Computed values

At the rev-vdW-DF2//r2SCAN+rVV10 level, the etch step (*Si)2SiBr2 + HBr(g) → (*Si)SiBr3 + *SiH (HBr breaking the Si-Si back bond; once the site has reacted with 1 HBr) on Si(111), with one H on each top Si atom (1.15 nm² cell) (remark: r2SCAN+rVV10 missed its lab check on barriers; other bonds change too) shows an activation barrier (from the adsorbed state) of 1.73 eV, a transition-state energy (relative to the separated reactants) of 1.48 eV, a reverse barrier of 0.37 eV and an overall barrier (largest rise from any state to a later one) of 1.73 eV.
At the ωB97X-D3(BJ) level, the gas-phase formation of RhH3F3 and SiH3F from RhH2F4 and SiH4 via ligand exchange (remark: a species has a lower, rearranged form; a species is a high-lying quartet, not what would really form) shows a Rh-F distance (reacting bond in the first reactant) of 1.81 Å, a Rh-F Mayer bond order (reacting bond in the first reactant) of 0.91 and a Hirshfeld charge on the Rh in the first reactant of 0.77 e.
At the optB88-vdW//rev-vdW-DF2 level, CoH(PF3)4* dissociation to Co(PF3)4* and H* on the Co/Si-terminated CoSi(100) surface with 12.8 preadsorbed Si atoms per nm² (lateral cell area: 1.56 nm²) (remark: this method puts whole depositions too far uphill) shows a reaction energy (each species adsorbed separately) of -1.04 eV.
According to HISS, a copper-on-yttrium substitution (CuY) in bixbyite yttrium oxide (Y site, CN = 6 (O), d_avg = 2.28 Å, M = 2 μB (q = 0), 1 μB (q = -1), metastable at q = -1) (remark: the carrier changes its orbital on the way; the host also self-traps holes; such barriers missed their lab check, and real ones can be far lower) has a classical capture barrier from the configuration-coordinate curves (hole capture at charge -1) of 0.11 eV and a Marcus capture barrier (hole capture at charge -1) of 0.05 eV.
At the G0W0@ωB97X-D3(BJ)//ωB97X-D3(BJ) level, gaseous TeH(SiMe3) (name: hydrido(trimethylsilyl)tellurium) (remark: not checked against measurements) shows a binding energy of occupied level 2 (counted from the highest, with levels of like energy grouped) of 9.7 eV, a binding energy of occupied level 3 (counted from the highest, with levels of like energy grouped) of 11.2 eV, a binding energy of occupied level 4 (counted from the highest, with levels of like energy grouped) of 12.1 eV, a binding energy of occupied level 5 (counted from the highest, with levels of like energy grouped) of 13.9 eV, a binding energy of occupied level 6 (counted from the highest, with levels of like energy grouped) of 14.1 eV and a binding energy of occupied level 7 (counted from the highest, with levels of like energy grouped) of 14.6 eV.
According to HSE06 + one-dimensional multiphonon theory, a barium-on-zirconium substitution (BaZr) in monoclinic zirconia (No. 14) (spin magnetic moments of 1 and 0 μB in charge states -1 and -2, respectively) (remark: one charge is never the lowest (negative U); such values missed their lab check badly, and real capture can be far faster) has a direct multiphonon capture cross-section at 300 K (electron capture at charge -1) of 1.2e-23 cm², a direct multiphonon capture cross-section at 450 K (electron capture at charge -1) of 9.4e-22 cm², a direct multiphonon capture coefficient at 300 K (electron capture at charge -1) of 8.2e-17 cm³/s and an activation energy of the capture cross-section near 300 K (electron capture at charge -1) of 0.27 eV.
According to RPBE, a Si dangling bond backed by two O and one Si near the SiO2/Si(111) interface (1.4 Å into the amorphous SiO2 from interface 1, total charge 0, reaction: Si-H + H2O → Si-OH + H2) (remark: one path at one site in one model; not checked against measurements) has a forward barrier of 1.58 eV, a reverse barrier of 1.95 eV and a reaction energy (final less initial state) of -0.37 eV.
According to RPBE//rev-vdW-DF2, the cyclopentadienyl complex Al(N(CH3)2)2Cp adsorbed on the Al-terminated (10-11) surface of Ni2Al3 (remark: the same calculation in rev-vdW-DF2 missed its lab check on binding energies; an adsorbate's ring lies on the surface, and has nearly left its metal) has a harmonic free energy of adsorption at 10 Pa (200 °C) of 0.48 eV, a harmonic free energy of adsorption at 10 Pa (300 °C) of 0.85 eV and a harmonic free energy of adsorption at 10 Pa (400 °C) of 1.22 eV.
According to DD-PBE0, Cl on O's site in amorphous Ga-Zn oxide (Ga:Zn = 1:1) (at an O site originally bonded to Ga at 1.83 Å, Ga at 1.84 Å, Zn at 1.98 Å) (remark: a learned potential made the glass; not checked against measurements; one site in one model; includes a lasting rearrangement of the glass) has a reaction energy of filling the O vacancy (negative if favourable) (from ½Cl2, charge 0 when empty and +1 when filled, Fermi level at the conduction band minimum) of -0.89 eV.
According to PBEsol ΔSCF on r2SCAN+rVV10 geometries, an O atom (in C4H8O; bonded to C, and to Ti of the surface; accepting an H bond from O) of reacted butanal (turned into C4H9O2 (with OH from the slab, on Ti)) on hydroxylated anatase TiO2(001), with 4.7 terminal OH per nm² (coverage 0.78 per nm²) (remark: not checked against measurements; the real surface's full reconstruction is left out; other products may be lower) has a core-level O 1s binding-energy shift (relative to O bonded to C in gaseous butanal) of -1.38 eV.
According to r2SCAN+rVV10, an individual Fe atom on the (100) surface of Ir (remark: this method missed its lab check on metal adatoms) has an adsorption energy from the free atom (negative if bound) of -5.511 eV.
At the DFT-HSE06 level, Zn on Al's site near the interface of amorphous Al2O3 on amorphous InGa3Zn2O8 (2.0 Å into the amorphous Al2O3 from interface 2, at a site bonded to 4 O) (remark: one site in one model; a metastable level; this method missed its lab check) shows a transition level above valence band of amorphous InGa3Zn2O8 (0/-1) of 1.54 eV, a transition level below conduction band of amorphous InGa3Zn2O8 (0/-1) of 1.32 eV, a transition level above valence band of amorphous Al2O3 (0/-1) of 1.20 eV and a transition level below conduction band of amorphous Al2O3 (0/-1) of 4.23 eV.
At the r2SCAN+rVV10//rev-vdW-DF2 level, the reaction ZrCpCl* → Zr(Cp)* + Cl* on Si-terminated ZrSi2(021) (axes c < a < b) (remark: this method puts whole depositions too far uphill) shows a reaction energy (each species adsorbed separately) of -0.20 eV.
According to RPBE on rescaled r2SCAN geometries, a free-standing 0.43 nm diameter [2-1-10] nanowire of Al3Ir (P63/mmc) (4 atoms per repeat, as Al3Ir, 300 K, current along the wire) (remark: not checked against measurements; run without spin, though it may be magnetic) has a ballistic conductance (Fermi level shifted by -0.2 eV) of 1.01 G₀, a ballistic conductance (Fermi level shifted by -0.1 eV) of 1.11 G₀, a ballistic conductance (Fermi level shifted by +0.1 eV) of 1.96 G₀ and a ballistic conductance (Fermi level shifted by +0.2 eV) of 1.88 G₀.
At the PW6B95-D3(BJ)//ωB97X-D3(BJ) level, an intermediate in the gas-phase oxidative addition of H2 to Mo(CH2CHCHCH2)2 to give MoH2(CH2CHCHCH2)2 (triplet PES, product bonds already made and reactant bonds still in place) (remark: not checked against measurements) shows an enthalpy at 298 K relative to the separated reactants of -2.9 kJ/mol.
According to ωB97M-V/SMD//B3LYP-D4, the aqueous cleavage of the Zn-S bond of Zn(OH)(H2O)2-SH (a cluster model of ZnS) by H3PO4 (3 further explicit waters, etchant at 1 mol/L, a path on which the metal first binds the new group) (remark: this method missed its lab check; the change with temperature is unreliable; the metal has fewer neighbors than in many solids, so may react far more easily than its film; the metal may hold too few waters; ωB97M-V's barriers on metals are below measured ones) has a Gibbs energy barrier at 80 °C (largest rise from the reactants or any minimum reached first) of 55.9 kJ/mol, a log10 of the Eyring rate per bond in s⁻¹ (80 °C, 1 mol/L of etchant) of 4.6, a Gibbs energy barrier at 160 °C (largest rise from the reactants or any minimum reached first) of 56.7 kJ/mol and a log10 of the Eyring rate per bond in s⁻¹ (160 °C, 1 mol/L of etchant) of 6.1.